Compound; System; Theory; Remark; IP [eV]
CuSrAs; (11-20) film, thickness: approx. 8 Å, indexing: ordered cell; HISS; doubtful: this k-mesh is coarse for a metal; 3.70